DFT results

| compound | case | theory | remark | result |
|---|---|---|---|---|
| clean Cu(111) surface | reaction Ru(EtCp)(dmpd) → Ru(dmpd)* + EtCp* (Ru(EtCp)(dmpd) = (2,4-dimethylpentadienyl)(ethylcyclopentadienyl)ruthenium) at a full inhibitor layer of butanethiol (bound by BuSH → C4H9S* + ½ H2; 6.1 per nm²), 1.48 nm² cell | rev-vdW-DF2//r2SCAN+rVV10 | not checked against measurements; a surface atom is drawn up, over an unknown barrier; from a constrained structure, not a true saddle; its electronic state is in doubt | E_TS relative to the separated reactants 3.80 eV; activation barrier from the adsorbed state 4.20 eV; increase in TS energy caused by the inhibitor, relative to the uninhibited surface, each at its best site 3.30 eV |
| clean W(110) surface | reaction MoO2(acac)2 → MoO(acac)2* + O* (MoO2(acac)2 = bis(acetylacetonato)dioxomolybdenum) at a full inhibitor layer of butanethiol (bound by BuSH → C4H9S* + ½ H2; 6.1 per nm²), 1.48 nm² cell | r2SCAN+rVV10 | not checked against measurements; from a constrained structure, not a true saddle | E_TS relative to the separated reactants 5.29 eV; activation barrier from the adsorbed state 5.99 eV; increase in TS energy caused by the inhibitor, relative to the uninhibited surface, each at its best site 11.55 eV |
| clean Mo(110) surface | reaction MoF6 → MoF4* + F* + F* at a full inhibitor layer of butanethiol (bound by BuSH → C4H9S* + ½ H2; 5.9 per nm²), less one molecule per cell,, 1.54 nm² cell | rev-vdW-DF2//r2SCAN+rVV10 | not checked against measurements; from a constrained structure, not a true saddle; the inhibitors move aside, over an unknown barrier | E_TS relative to the separated reactants -2.10 eV |
| wurtzite CoO(0001) with 5.7 bridging OH per nm² (a model of cobalt's native oxide) | reaction Mo(C6H6)2 → C12H11Mo* + H* (by C-H scission), 1.40 nm² cell | HSE06-D3(BJ)//r2SCAN+rVV10 | r2SCAN+rVV10 missed its lab check on barriers; a lower path may exist; a structure isn't fully relaxed | E_TS relative to the separated reactants 1.48 eV |
| amorphous SiO2 with 4.1 OH/nm² | reaction [C8H18O3P]* + Mo(CO)6 → [C8H18O3P]Mo(CO)5* + CO at a full inhibitor layer of octylphosphonic acid (bound by OctPO3H2 + OH* → PC8H18O3* + H2O; 4.1 per nm²), less one molecule per cell,, 1.45 nm² cell | optB88-vdW//r2SCAN+rVV10 | not checked against measurements; an unconfirmed saddle; one patch of a glass that a learned potential made; the reference layer relaxed to a lower form; the slab has a lower form | E_TS relative to the separated reactants 1.31 eV; activation barrier from the adsorbed state 2.01 eV |
| amorphous Si3N4 with 4.3 NH2 and 4.3 NH per nm² | reaction Ru(tmm)(CO)3 → Ru(tmm)(CO)2* + CO (Ru(tmm)(CO)3 = tricarbonyl(trimethylenemethane)ruthenium) at a full inhibitor layer of pinacolborane (bound by HBpin + H* → BC6H12O2* + H2; 1.7 per nm²), 1.16 nm² cell | HSE06-D3(BJ)//r2SCAN+rVV10 | not checked against measurements; from a constrained structure, not a true saddle; its edge-sharing tetrahedra may be unusually reactive; one patch of a glass that a learned potential made; the constraint may raise the top; the slab has a lower form | E_TS relative to the separated reactants 2.32 eV; activation barrier from the adsorbed state 2.89 eV; increase in TS energy caused by the inhibitor, relative to the uninhibited surface, each at its best site 1.48 eV |
| clean Co(0001) surface | reaction [C4H7O]* + Ru(tmm)(CO)3 → [C4H7O]Ru(tmm)(CO)2* + CO (Ru(tmm)(CO)3 = tricarbonyl(trimethylenemethane)ruthenium) at a full inhibitor layer of butanal (bound by butanal → C4H7O* + ½ H2; 6.1 per nm²), less one molecule per cell,, 1.47 nm² cell | r2SCAN+rVV10 | not checked against measurements; a structure isn't fully relaxed; from a constrained structure, not a true saddle; the reference layer relaxed to a lower form | E_TS relative to the separated reactants 4.13 eV; activation barrier from the adsorbed state 4.50 eV |
| clean Ru(0001) surface | reaction HfCp(NMe2)3 → C11H22HfN3* + H* (by C-H scission; HfCp(NMe2)3 = (cyclopentadienyl)tris(dimethylamido)hafnium) at a full inhibitor layer of benzenethiol (bound by PhSH → C6H5S* + ½ H2; 1.9 per nm²), less one molecule per cell,, 1.57 nm² cell | rev-vdW-DF2//r2SCAN+rVV10 | not checked against measurements; an unconfirmed saddle; the inhibitors move aside, over an unknown barrier | E_TS relative to the separated reactants -1.07 eV; activation barrier from the adsorbed state 0.42 eV; increase in TS energy caused by the inhibitor, relative to the uninhibited surface, each at its best site 1.26 eV |
| amorphous HfO2 with 6.7 OH per nm² | reaction MoCl5 → MoCl4* + Cl* at a full inhibitor layer of trimethoxy(propyl)silane (bound by Si(nPr)(OMe)3 + H* → SiC5H13O2* + CH4O; 2.5 per nm²), 1.19 nm² cell | rev-vdW-DF2//r2SCAN+rVV10 | not checked against measurements; from a constrained structure, not a true saddle; one patch of a glass that a learned potential made | E_TS relative to the separated reactants 1.09 eV; activation barrier from the adsorbed state 1.67 eV; increase in TS energy caused by the inhibitor, relative to the uninhibited surface, each at its best site 3.25 eV |
| Si0.5Ge0.5(100), with OH on each dimer's Si and H on its Ge, on alternate sides of the row | reaction O-[C3H9Si]* + MoCl5 → O-MoCl4* + [C3H9Si]Cl at a full inhibitor layer of (dimethylamino)trimethylsilane (bound by SiMe3(NMe2) + H* → SiC3H9* + C2H7N; 3.3 per nm²), less one molecule per cell,, 1.22 nm² cell | HSE06-D3(BJ)//r2SCAN+rVV10 | not checked against measurements; an electron may have moved between the precursor and the surface; its electronic state is in doubt; one random arrangement of the alloy | E_TS relative to the separated reactants 1.18 eV; activation barrier from the adsorbed state 2.31 eV |
| bare Pt(111) | reaction MoO2Cl2 → MoO2Cl* + Cl* at a full inhibitor layer of pyridine (bound by pyridine → C5H4N* + ½ H2; 4.2 per nm²), less one molecule per cell,, 1.67 nm² cell | rev-vdW-DF2//r2SCAN+rVV10 | not checked against measurements | E_TS relative to the separated reactants -1.16 eV; activation barrier from the adsorbed state 0.05 eV; increase in TS energy caused by the inhibitor, relative to the uninhibited surface, each at its best site -0.07 eV; ΔE, separated reactants → adsorbed products -1.27 eV |
| amorphous Al2O3 with 7.2 OH/nm² | reaction MoCl5 → MoCl4* + Cl* at a full inhibitor layer of phenylphosphonic acid (bound by PhPO3H2 + OH* → PC6H6O3* + H2O; 3.6 per nm²), 1.11 nm² cell | rev-vdW-DF2//r2SCAN+rVV10 | not checked against measurements; a higher saddle may lie on the way; an unconfirmed saddle; one patch of a glass that a learned potential made; the slab has a lower form | E_TS relative to the separated reactants 2.21 eV; activation barrier from the adsorbed state 3.04 eV; increase in TS energy caused by the inhibitor, relative to the uninhibited surface, each at its best site 3.62 eV |
| NH-covered TiN(111) with one group on every site that the next nitrogen layer would occupy | reaction MoF6 → MoF5* + F*, 0.93 nm² cell | optB88-vdW//r2SCAN+rVV10 | r2SCAN+rVV10 missed its lab check on barriers; a structure isn't fully relaxed | E_TS relative to the separated reactants -0.66 eV |
| Si(100)-(2×1) with one Si–NH2 and one Si–H per dimer and all Si–NH2 sites along the same edge of the row | reaction N-H* + Ru(EtCp)2 → N-Ru(EtCp)* + EtCpH (Ru(EtCp)2 = bis(ethylcyclopentadienyl)ruthenium) at a full inhibitor layer of butanethiol (bound by BuSH + NH2* → C4H9S* + NH3; 3.4 per nm²), less one molecule per cell,, 1.18 nm² cell | rev-vdW-DF2//r2SCAN+rVV10 | not checked against measurements | E_TS relative to the separated reactants 2.23 eV; ΔE, separated reactants → adsorbed products 1.59 eV; overall reaction energy, separated reactants to separated products 1.66 eV |